formula	case	functional	remark	result
bare TiN(100)	reaction [CH3O3S]* + MoO2Cl2 → Cl* + [CH3O3S]MoO2Cl* at a full inhibitor layer of methanesulfonic acid (bound by MeSO3H → CH3SO3* + ½ H2; 5.6 per nm²), 1.78 nm² cell	optB88-vdW//r2SCAN+rVV10	not checked against measurements; from a constrained structure, not a true saddle	transition-state energy (relative to the separated reactants) 4.11 eV
clean (110) surface of tungsten	reaction [C6H5N]H* + MoOCl4 → [C6H5N]MoCl4(OH)* at a full inhibitor layer of aniline (bound by aniline → C6H6N* + ½ H2; 2.7 per nm²), 1.48 nm² cell	r2SCAN+rVV10	not checked against measurements	transition-state energy (relative to the separated reactants) -2.58 eV; activation barrier (from the adsorbed state) 0.93 eV; reaction energy (from the separated reactants to the adsorbed products) -2.68 eV